First-principles data

[HISS] CrCoAs₂(100) (space group Pmn2₁, #31), t_film = 10.4 Å (remark: doubtful): work function = 4.72 eV
[r2SCAN+SOC] AlGa₂Sr(001) (space group Pnma, #62), t_film = 5.7 Å (remark: doubtful): work function = 3.41 eV
[BLYP] AgPd₂Sb, (110) thin film, thickness: approx. 9 Å, indexing: ordered cell, substitution: Cu for outermost Ag: work function = 4.28 eV
[r2SCAN meta-GGA] Sn₃P₄(11-20) (space group R-3m, #166), t_film = 10.2 Å: work function = 4.59 eV
[rMS-RPBEl] GaInYLa(110) (space group F-43m, #216), t_film = 5.3 Å: work function = 2.92 eV
[GAM] AlZn₂Ba(11-20) (space group R-3m, #166), t_film = 4.4 Å: work function = 3.20 eV
[r2SCAN meta-GGA] La₂Sr(110) (space group I4/mmm, #139), t_film = 5.3 Å: work function = 2.56 eV
[r2SCAN meta-GGA] Cu₄RuY₅(110) (space group P4/mmm, #123), t_film = 9.6 Å: work function = 3.38 eV
[BEEF-vdW] In₅Rh₂(100) (space group C2/m, #12), t_film = 13.2 Å: work function = 4.50 eV
[r2SCAN+rVV10+SOC] PdLaSi(11-20) (space group P6₃/mmc, #194), t_film = 6.3 Å: work function = 3.55 eV
[rVV10] HfTaSe2Te2 (space group Cm), sheet, 3 layers (remark: doubtful): work function = 4.58 eV
[HSE06+D3(BJ)] CrTa₂S₆ (space group C2/m, #12), free-standing 2D crystal, N = 2 layers: work function = 5.28 eV